First-principles data

reaction Mo((CH3)3CN)2(N(CH3)2)2* → Mo((CH3)3CN)(N(CH3)2)2* + (CH3)3CN* on Mo/N-terminated β-Mo2N(001) by RPBE//rev-vdW-DF2 (remark: this method puts whole depositions too far uphill) -> ΔE$_{rxn}$ (species adsorbed separately) -0.31 eV
gaseous SiH2(C2H4), name: (ethylene)dihydridosilicon by B2GP-PLYP-D3(BJ)//ωB97X-D3(BJ) (remark: not checked against measurements; the ion is at best metastable) -> adiabatic EA (anion rearranges during geometry optimization) -0.54 eV, VDE of the rearranged anion 1.27 eV
amorphous InGaZnO4 (cooled at 3 K/ps), Zn atom (bonded to 3 O; to 4 O without the defect; 3.22 Å from the defect) at interstitial H (charge -1; as a hydroxyl; nearest metals Ga at 2.4 Å, Ga at 2.5 Å, Zn at 2.5 Å, Ga at 2.8 Å and In at 2.8 Å) by r²SCAN (remark: not checked against measurements; a learned potential made the glass; the structure isn't a minimum in HSE06; metals trap two of the electrons, and in HSE06 such forms are almost never as stable as charge +1; includes a lasting rearrangement of the glass; without the cell's charged background, about 0.2 eV higher per unit of positive charge; with the core hole its sign may differ) -> initial-state Zn 1s core-level binding energy shift relative to the Zn average in the defect-free film 0.97 eV, initial-state Zn 1s core-level binding energy shift relative to the same atom in the defect-free structure 0.90 eV
zinc-blende gallium monophosphide (F-43m), phosphorus monovacancy (V$_{\mathrm{P}}$), charge +2, spin 1/2, about C3v symmetry, nucleus: Ga with 4 P at 2.35 to 2.40 Å, 6.84 Å from the atom with the most spin, mean of 3 alike by PBEsol on HSE06 geometries (remark: this charge is never the stable one; rough, as it's sensitive to the k-mesh; the isotropic part lacks core polarization) -> ⁶⁹Ga isotropic hyperfine coupling 7.12 MHz, ⁶⁹Ga anisotropic hyperfine parameter b (A∥ = a + 2b) 1.21 MHz
α-quartz SiO2 (P3221), S on O's site next to interstitial Na, charge -1 by r²SCAN (remark: such values missed their lab check) -> initial-state ΔBE(O 1s) vs. defect-free crystal (single atom at r = 6.1 Å from defect center) -1.80 eV
W5 cluster on Ir(111), putative global minimum, unreacted with the surface by RPBE (remark: the same calculation in r2SCAN+rVV10 missed its lab check) -> island binding energy per atom with respect to well-separated adatoms (> 0 if bound) 0.28 eV, E_(N−1) + E$_{1}$ − E$_{N}$ (adsorbed clusters and isolated adatom) 0.64 eV, excess energy per atom relative to the bulk metal 1.25 eV, mean adsorption energy per atom relative to free atoms (positive = exothermic) 6.41 eV, ΔE of fission into supported clusters of size 3 and 2 1.07 eV
pristine Ru(0001), reaction Ru(tmm)(CO)3 → Ru(tmm)(CO)2* + CO* (Ru(tmm)(CO)3 = tricarbonyl(trimethylenemethane)ruthenium) at a full inhibitor layer of ethanol (bound by EtOH → C2H5O* + ½ H2; 5.7 per nm²), less one molecule per cell,, 1.57 nm² supercell, gas pressure 10 Pa by transition-state theory on r2SCAN+rVV10 (remark: not checked against measurements; from a constrained structure, not a true saddle; the inhibitors move aside, over an unknown barrier; the rate leaves out the wait in a deeper state, so may be far too fast; the top may be a constrained point on the way into the layer; with estimated vibrations) -> log₁₀ of the Arrhenius prefactor for the surface reaction starting from the adsorbed state, in s⁻¹, at 250 °C 12.1, log10 of the forward rate constant from the adsorbed state (s⁻¹) at 250 °C 6.4
clean cubic TaN(100) in a distorted geometry, intact adsorbed SiMe3(NHSiMe3), adsorbed at a surface density of 0.65 × 10¹⁴ per cm² by r2SCAN on r2SCAN+rVV10 geometries (remark: the thin slab distorts; the surface is metastable, as it has a lower form; at best metastable, as a reacted form is lower) -> WF after adsorption 2.41 eV
c-diindium trioxide, complex formed by an oxygen self-interstitial and an oxygen self-interstitial (O$_{\mathrm{i}}$–O$_{\mathrm{i}}$), minimum-energy configuration at every charge state by HSE (remark: not checked against measurements) -> change in defect formation energy at -1.5% volumetric strain under hydrostatic deformation, charge state -2, Fermi level at the VBM 298 meV, change in defect formation energy at +1.5% volumetric strain under hydrostatic deformation, charge state -2, Fermi level at the VBM -292 meV, E$_{f}$(ε) − E$_{f}$(0) for charge state q = -2 with E$_{F}$ at the VBM, biaxial strain ε = -2% in the (001) plane, most favorable orientation 318 meV, E$_{f}$(ε) − E$_{f}$(0) for charge state q = -2 with E$_{F}$ at the VBM, biaxial strain ε = +2% in the (001) plane, most favorable orientation -465 meV, formation enthalpy change of the defect in charge state -2 with uniaxial loading along [110] to -1% strain, preferred orientation, Fermi energy at the valence-band edge 26 meV, formation enthalpy change of the defect in charge state -2 with uniaxial loading along [110] to +1% strain, preferred orientation, Fermi energy at the valence-band edge -92 meV
alpha-aluminum(III) oxide, aluminum-site indium (In$_{\mathrm{Al}}$), charge +1, spin 1/2, about C1 symmetry, nucleus: Al with 6 O at 1.85 to 1.97 Å, 3.33 Å from the atom with the most spin by PBEsol on HSE06 geometries (remark: the isotropic part lacks core polarization) -> ²⁷Al Fermi contact coupling A$_{iso}$ -7.06 MHz, axial part b of the aluminum-27 hyperfine interaction (A∥ = A$_{iso}$ + 2b) 0.66 MHz
CuH_ads → Cu_ads + H_ads on the (111) surface of copper by optB88-vdW//rev-vdW-DF2 (remark: this method puts whole depositions too far uphill) -> ΔE$_{rxn}$ (species adsorbed separately) -0.26 eV
a free-standing (001) film of 6 cation layers cut from brookite (Pbca) TiO2, indexed on a 9.2 × 5.4 × 5.1 Å cell, with 1 NH3 taken up on each face per 50 Å² cell by one-shot HSE06 on r2SCAN+rVV10 orbitals and geometries (remark: not checked against measurements; sensitive to the arrangement of H; one-shot gaps come out too wide in this compound; the k-mesh can miss a band edge) -> χ (bulk CBM, two-surface average) 2.84 eV
sixfold-coordinated site on ScF$_{3}$(100), reaction Sc* + 3 F* + 3 Hacac(g) → Sc vacancy + Sc(acac)3(g) + 3 HF(g) at a top Sc atom (originally bonded to 6 F), 1.62 nm² surface cell by ωB97M-V//r2SCAN+rVV10 (remark: r2SCAN+rVV10 missed its lab check on which materials etch; includes a rearrangement of the surface; the vacancy's form may be peculiar to r2SCAN+rVV10) -> overall reaction energy per atom removed 3.08 eV
gaseous MnO2⁻, quintet, anion of: manganese dioxide by ωB97X-D3(BJ) -> ZPVE 0.123 eV
the gas-phase dissociative electron attachment e⁻ + BH2(NH3) → BH2⁻ + NH3 by ωB97M-V//ωB97X-D3(BJ) (remark: not checked against measurements; a ground state's spin is unsure) -> thermodynamic threshold energy at 0 K 1.03 eV
wurtzite zinc monoxide, complex formed by oxygen-site nitrogen and zinc-site copper (N$_{\mathrm{O}}$–Cu$_{\mathrm{Zn}}$), charge 0, spin 1, about C1 symmetry, nucleus: N with 1 Cu at 1.82 Å and 3 Zn at 1.96 to 2.06 Å, part of the defect, 1.82 Å from the atom with the most spin by HSE -> spin-up minus spin-down p occupation in the atom's PAW sphere 0.533 electrons
vapor-phase conversion of Ga(CH$_{3}$)$_{3}$ and Al(C$_{2}$H$_{5}$)$_{3}$ into Ga(C$_{2}$H$_{5}$)(CH$_{3}$)$_{2}$ and Al(C$_{2}$H$_{5}$)$_{2}$(CH$_{3}$) by exchange of ligands by ωB97X-D3(BJ) -> 298 K reaction entropy at 1 bar 22.7 J/(mol K), ΔZPE_rxn -0.2 kJ/mol
Co adatom (single) on Co(0001), top layer Co_3Si in composition by transition-state theory on RPBE (remark: not checked against measurements; the added element's arrangement is assumed) -> single-path hopping rate in the most favorable direction at 25 °C 2.2e+10 s⁻¹, single-path hopping rate in the most favorable direction at 100 °C 5.9e+10 s⁻¹
a-InGaZnO (In:Ga:Zn = 2:1:1), In atom (bonded to 5 O; 2.69 Å from the defect) at an O vacancy (charge +2; the missing O was bonded to 3 In and 1 Zn; nearest metals In at 2.2 Å, In at 2.6 Å, Zn at 2.7 Å, In at 2.7 Å and In at 3.3 Å) by LAK on r2SCAN geometries (remark: such values missed their lab check, which had only other elements; a learned potential made the glass; includes a lasting rearrangement of the glass) -> indium-115 quadrupolar coupling C_Q 239 MHz
HfBr$_{4}$(s), molecular crystal, space group Pa-3, 8 formula units per primitive cell, hypothetical packing copied from the Ti analogue by rev-vdW-DF2 (remark: this method missed its lab check on differences between like compounds; the real compound may be bridged, and far less volatile) -> Δ_subE_ZPE -1.2 kJ/mol
self-trapped holes (a peroxide at charge +2) in amorphous In-Ga-Zn oxide (In:Ga:Zn = 5:1:6) by HSE (remark: a learned potential made the glass; not checked against measurements, and a related check on crystals missed) -> standard deviation among valence-band-edge sites of the +2/0 charge-state transition level 0.13 eV, σ[ε(+2/0) − E$_{v}$] across sites at the VBM 0.11 eV
gaseous Ru(dmbd)(CO), name: carbonyl(2,3-dimethylbutadiene)ruthenium by ωB97X-D3(BJ) -> ZPVE 4.162 eV
Ca/Hf co-substituted wurtzite AlN with cation-site fractions of 8.33% Ca and 8.33% Hf, (0001) film, 0% biaxial strain, one Al$_{40}$Ca$_{4}$Hf$_{4}$N$_{48}$ SQS by DFT-LDA (remark: not checked against measurements) -> low-frequency dielectric constant for E ⊥ c, clamped cell 9.08, ε$_{33}$^S (static) 11.46
gas-phase reaction Mg(acac)2(thf) → Mg(acac)2 + THF, acac: acetylacetonato, thf: tetrahydrofuran by a collision-limit estimate on PBE0-D3(BJ) (remark: not checked against measurements) -> upper-bound log10 k(p→∞) at 200 °C, with k in s⁻¹ 12.9